Computed values

Within r2SCAN+rVV10, aurostibite (AuSb₂) is found to have a K_0 of 87 GPa. Ag₂InTe₃ (space group Cc, #9) was studied in DFT-r2SCAN, where its K_0 equals 43 GPa. LaBi₃Se₆ (space group P2₁/m, #11) was studied in r2SCAN+rVV10, where its K_0 equals 45 GPa. Within r2SCAN+rVV10, La₅PTe₄ (space group I4/mmm, #139) is found to have a K_0 of 62 GPa. Within DFT-r2SCAN, Sr₃InCrO₆ (space group R3̄c, #167) is found to have a K_0 of 120 GPa. TbHfON (space group R3m) was studied in DFT-r2SCAN, where its K_0 equals 190 GPa. Within DFT-r2SCAN, Pt2Cu13 (space group P-1) is found to have a K_0 of 175 GPa. SrBeSbH (space group P4/nmm) was studied in r2SCAN+rVV10, where its K_0 equals 48 GPa.